Computed values

| Formula | Case | Functional | Remark | C_Q (e²qQ/h) of ⁷¹Ga [MHz] |
|---|---|---|---|---|
| amorphous InGaO_x (In/Ga = 1/5) | Ga atom (bonded to 4 O at 1.81 to 1.87 Å) (the higher in coupling of 2 such), defect-free, quenched sample 6 | r2SCAN with semicore states | such values missed their lab check; a learned potential made the glass | -15.8 |